compound  space group  case  theory  result
Sr3ScTi2O9  P-3m1  N substituting for O (next to 2 Ti), 1 in 18  r2SCAN  a 5.633 Å; c-axis length 6.840 Å; average distance from the dopant site to its 2 nearest neighbors 2.077 Å; relative change in volume per atom 0.291 %
HfZrTiS6  -  sheet  r2SCAN  a 3.597 Å; cell parameter along the b axis 18.66 Å; geometric thickness (center to center of the outermost atoms) 2.927 Å
Ba2InPbP  P21/m  -  r2SCAN  a 8.160 Å; cell parameter along the b axis 4.790 Å; c-axis length 10.15 Å; calculated density 5.494 g cm⁻³; ⟨dNN⟩ 2.844 Å; β (conventional cell) 107.0 deg
trigonal SrMn2F6  P-31m, trigonal  -  HSE06  a 5.567 Å; c-axis length 5.171 Å; calculated density 3.727 g cm⁻³; ⟨dNN⟩ 2.160 Å; minimum distance between any two atoms 2.123 Å
rhombohedral Ru2Ni2Cu3  R3m, rhombohedral  -  PBEsol  a 2.570 Å; c-axis length 43.38 Å; calculated density 10.25 g cm⁻³; ⟨dNN⟩ 2.513 Å; minimum distance between any two atoms 2.491 Å
CsScS2  R-3m  Ti substituting for Sc, 1 in 7  r2SCAN  a 3.864 Å; c-axis length 23.84 Å; average distance from the dopant site to its 6 nearest neighbors 2.571 Å; relative change in volume per atom -0.921 %
rhombohedral MgHg3SeTe3  R3m, rhombohedral  S substituting for Te (next to 1 Hg and 3 Mg), sublattice concentration 1/12  r2SCAN  a 4.538 Å; c-axis length 44.16 Å; average distance from the dopant site to its 4 nearest neighbors 2.557 Å; relative change in volume per atom -2.233 %
rhombohedral Cd7Se2Te5  R3m, rhombohedral  -  r2SCAN  a 4.553 Å; c-axis length 78.02 Å
monoclinic Sr2MoO5  C2/m, monoclinic  -  HSE06  a 12.58 Å; cell parameter along the b axis 6.348 Å; c-axis length 7.132 Å
cubic MgYAu2  Fm-3m, cubic  In substituting for Au, sublattice concentration 1/16  r2SCAN  a 6.919 Å; average distance from the dopant site to its 8 nearest neighbors 3.078 Å; relative change in volume per atom 1.038 %
hexagonal Ru4Rh3  P6_3/m, hexagonal  -  r2SCAN  a 7.165 Å; c-axis length 4.277 Å; calculated density 12.45 g cm⁻³; ⟨dNN⟩ 2.643 Å; minimum distance between any two atoms 2.631 Å
hexagonal Sc2SeS  P6_3/mmc, hexagonal  Br substituting for Se, sublattice concentration 1/8  r2SCAN  a 3.729 Å; c-axis length 12.63 Å; average distance from the dopant site to its 6 nearest neighbors 2.910 Å; relative change in volume per atom 0.554 %
RhNi3Cu3  Cm  -  PBEsol  a 4.403 Å; cell parameter along the b axis 2.544 Å; c-axis length 14.38 Å; calculated density 9.732 g cm⁻³; ⟨dNN⟩ 2.485 Å; mean interatomic distance between rhodium and its 12 nearest neighbouring atoms 2.570 Å
orthorhombic In2SnTeO8  Cmmm, orthorhombic  Bi substituting for Sn, sublattice concentration 1/4  r2SCAN  a 6.685 Å; cell parameter along the b axis 6.959 Å; c-axis length 6.488 Å; average distance from the dopant site to its 6 nearest neighbors 2.204 Å; relative change in volume per atom 1.499 %
trigonal SiSn  P3m1, trigonal  -  r2SCAN  a 4.249 Å; c-axis length 13.90 Å
orthorhombic Ba2SiO4  Pnma  Se substituting for Si, 1 in 4  r2SCAN  a 7.467 Å; cell parameter along the b axis 5.952 Å; c-axis length 10.34 Å; average distance from the dopant site to its 4 nearest neighbors 1.844 Å; relative change in volume per atom 2.447 %